First-principles data

Calculations on [Zr(HPO4)2(OH)(H2O)2]⁻ in aqueous solution (pentagonal bipyramidal, singlet, ligand bound by 4 phosphoryl O, protonated at phosphoryl O ×2; ligand, in any protonation state: phosphate) with B3LYP-D4/C-PCM with 12 explicit outer waters yield an avg. d(Zr–O_phosphoryl) of 2.204 Å, an average Zr–OH bond length of 1.996 Å, a mean Zr–O(water) bond distance of 2.248 Å, a number of H-bonds donated by the solute to the outer waters of 7 and a number of H-bonds accepted from outer-shell waters of 10.